Computed values

monoclinic La3AlC3 (P2_1/c) | r2SCAN meta-GGA | theoretical smallest direct gap: 0.83 eV
orthorhombic Ti3W13 (Amm2) | r2SCAN meta-GGA | mean atomic volume: 15.8 Å³ per atom
orthorhombic ScInS3 (Cmc2_1) | r2SCAN+rVV10, without spin-orbit coupling, averaged at 300 K, over all directions | average effective mass of holes: 0.72 m₀
tetragonal Nb5Ga2Sb (001) (I4/mcm) | the study of adsorption in HSE06+D4 (starting from r2SCAN's structures) | O* adsorption energy ΔE_ads (hybrid DFT, HSE06+D4): -3.502 eV